Computed values

1. trigonal RuCu<sub>2</sub>Al<sub>6</sub> (P-3m1), Fe replacing Ru, 1 of 4 replaced: LAK (remark: doubtful: it includes the strain energy of another functional's geometry) substitution energy E<sub>sub</sub> 1.54 eV